DFT results

| Compound | Space group | System | Method | Remark | Result |
|---|---|---|---|---|---|
| SnSi2CGe2 | Imm2, #44 | neutral Ge_Sn, 30-atom simulation cell | DFT-PBE | - | density of states within about 0.4 eV of the Fermi level 0.217 states/eV per atom |
| PtNiSi2 | Pmn2_1, #31 | Co_Ni, substituted fraction x = 1/8 | DFT (LDA) | - | density of states within about 0.4 eV of the Fermi level 0.265 states/eV per atom |
| rock salt yttrium phosphide | Fm-3m, #225 | - | SCAN | - | density of states within about 0.4 eV of the Fermi level 0.086 states/eV per atom |
| Ca4Mg3PbGe4 | P-43m, #215 | - | DFT-PBE | - | density of states within about 0.4 eV of the Fermi level 0.286 states/eV per atom; shear modulus (Hill average) 11.22 GPa; Young's modulus (Hill average) 30.52 GPa; highest zone-centre vibration of the computed cell 230.2 cm⁻¹; energy of mixing from CaMgGe and CaPbGe in the F-43m structure 18.49 meV/atom |
| Y2Pd2Pb | P4/mbm | neutral Pd interstitial, 30-atom cell | DFT-r2SCAN | - | density of states within about 0.4 eV of the Fermi level 0.483 states/eV per atom |
| SnSiGe2 | R3m, #160 | Ga_Sn, substituted fraction x = 1/7 | DFT-r2SCAN | - | density of states within about 0.4 eV of the Fermi level 0.111 states/eV per atom |
| ZrMoS3Te | P3m1, #156 | - | DFT (LDA) | doubtful | density of states within about 0.4 eV of the Fermi level 0.216 states/eV per atom |
| InGa2AlSe6 | R3 | neutral Ga vacancy (site 2 of 2), 30-atom cell | DFT-PBEsol | doubtful | density of states within about 0.4 eV of the Fermi level 0.411 states/eV per atom |
| NbSiAs | P4/nmm, #129 | Al_As, substituted fraction x = 1/8 | DFT-PBE | - | density of states within about 0.4 eV of the Fermi level 0.266 states/eV per atom |
| Al2Cu | P-3m1, #164 | Si_Al, substituted fraction x = 1/18 | DFT-PBE | - | density of states within about 0.4 eV of the Fermi level 0.272 states/eV per atom |
| Ti2NbTa2C5 | R3m | P substituting for C (site 3 of 5), 20% P | DFT-r2SCAN | - | density of states within about 0.4 eV of the Fermi level 0.400 states/eV per atom |
| PbGe3 | P-4m2, #115 | neutral V_Ge (next to 4 Ge), 32-atom simulation cell | DFT (LDA) | - | density of states within about 0.4 eV of the Fermi level 0.294 states/eV per atom |
| HfTiS2Se2 | P2/m, #10 | neutral Ti_i, 24-atom simulation cell | PBE+D3(BJ) | - | density of states within about 0.4 eV of the Fermi level 0.443 states/eV per atom |
| C15 NbCr2 | Fd-3m | Ta substituting for Nb, 1 in 8 | DFT-PBE | doubtful | density of states within about 0.4 eV of the Fermi level 1.021 states/eV per atom |
| Ti2TaNbRu4 | R-3m | neutral Ru-on-Ta antisite, 32-atom cell | DFT (LDA) | - | density of states within about 0.4 eV of the Fermi level 0.829 states/eV per atom |
| InAlPSb | P3m1, #156 | - | PBE+D3(BJ) | - | density of states within about 0.4 eV of the Fermi level 0.121 states/eV per atom |